Computed values

Li₁₄P₂N₆O₃ [P3̄, #147], ε_biax = -1.2% in the (0001) plane by WC → computed smallest direct gap 3.958 eV
Mg₂Cu₃Ge [P6₃/mmc, #194] by OFR2 → formation energy -0.21 eV/atom
InCuTiCl₆ [P312, #149] by TASK (remark: doubtful: the gap is so narrow that the bands may be inverted) → mean electron effective mass 2.00 m_e
MnFeCo₆ [I4/mmm, #139] by PBEsol (remark: doubtful) → net magnetic moment 0.88 μB/atom
3R-InSe, ε_biax = -2.4% in the (101̄0) plane by TASK → computed smallest direct gap 1.520 eV; vs observed: unstrained InSe (rhombohedral, R3m): smallest direct gap 1.35 eV
BaZnIn [P-6m2] by MS-PBEl (remark: doubtful: it includes the strain energy of another functional's geometry) → formation energy -0.33 eV/atom
Ni₂Ir₄GaAl [P4/mmm, #123] by r²SCAN+rVV10 → computed band gap 0.00 eV
MnSn2 [I4/mcm], +0.8% uniaxial strain along [001] by PBEsol → lattice constant a 6.494 Å, lattice constant c 5.361 Å, density 8.589 g/cm³, mean distance to the nearest neighbour 2.741 Å, shortest distance from Sn to its first shell of neighbours 2.772 Å, longest distance from Sn to its first shell of neighbours 3.431 Å; vs observed: unstrained MnSn2 (CuAl2 type, I4/mcm): a = 6.66, c = 5.44 Å (X-ray diffraction)